DFT results

gas-phase reaction Si(CH3)2(N(CH3)2)2 + Si(OH)(OSiH3)3 → Si(CH3)2(N(CH3)2)(OSi(OSiH3)3) + HN(CH3)2, second reactant: a molecular model of a lone silanol; surface modeled: silica / r2SCAN-D4//ωB97X-D3(BJ) (remark: not checked against measurements) / molar reaction enthalpy ΔrH at T = 298 K: -82.8 kJ mol⁻¹
elementary step C2H4* + O* → CH2CH* + OH* on Rh(211) / rev-vdW-DF2 (remark: not checked against measurements) / ΔE_rxn (species adsorbed separately): -0.12 eV
gas-phase reaction BH2(NH2) → BH2 + NH2 / PBE0-D3(BJ) (remark: not checked against measurements) / reaction enthalpy for bond cleavage at 298 K: 584.8 kJ mol⁻¹ / entropy change of the reaction at 298 K and 1 bar: 160 J/(mol K)
unsupported (111) nanosheet comprising 5 cationic layers of orthorhombic Pca21-ZrO2, c-axis polarization, 3 NH3 added to each side of the slab, in-plane cell area 46 Å² / r2SCAN+rVV10 (remark: not checked against measurements) / layer-resolved ECoN, cation layer 1 from the positive (P+) polar surface: 6.3 / layer-resolved ECoN, cation layer 2 from the positive (P+) polar surface: 6.7 / layer-resolved ECoN, cation layer 3 from the positive (P+) polar surface: 6.6 / layer-resolved ECoN, cation layer 4 from the positive (P+) polar surface: 6.6 / layer-resolved ECoN, cation layer 5 from the positive (P+) polar surface: 6.5
the gas-phase dissociative electron attachment e⁻ + WSF2 → WF2⁻ + S / ωB97M-V//ωB97X-D3(BJ) (remark: not checked against measurements; a ground state's spin is unsure) / thermodynamic threshold (T = 0 K): 4.15 eV
O vacancy in the vicinity of the a-InGaZn4O7/a-Al2O3 interface, a-InGaZn4O7 side, 2.6 Å from interface 2, site with 3 In nearest neighbors / r2SCAN meta-GGA (remark: one site in one model; shallow levels aren't counted; a lower structure may be missing) / equilibrium charge state over the entire bandgap of amorphous InGaZn4O7: 2 e
the reaction Co(CH2CHCH2)* + H* → Co* + CH3CHCH2* on Si-terminated CoSi2(111) / harmonic transition-state theory on r2SCAN+rVV10//rev-vdW-DF2 (remark: the same calculation in rev-vdW-DF2 missed its lab check on barriers; the saddle is only one stage's, and another may be higher; DFT didn't follow the whole path) / log10 of the forward reaction rate per site in s⁻¹ at unit coverages and 200 °C: -3.0 / log10 of the forward reaction rate per site in s⁻¹ at unit coverages and 300 °C: -0.4 / log10 of the forward reaction rate per site in s⁻¹ at unit coverages and 400 °C: 1.5 / common logarithm of the rate constant of the back reaction in s⁻¹ per site, at 300 °C and unit coverages: 4.3
monoclinic Hf0.75Zr0.25O2 (P21/c) with uncompensated O vacancies on 6.25% of O sites, zero pressure, one Hf24Zr8O60 SQS / HSE06 hybrid DFT (remark: not checked against measurements) / mean static k value at fixed strain: 18.0 / direction-averaged optical permittivity: 5.06 / lowest eigenvalue of the clamped static dielectric tensor: 15.1 / intermediate principal static κ at fixed strain: 18.3 / largest principal low-frequency dielectric constant, clamped (fixed strain): 20.5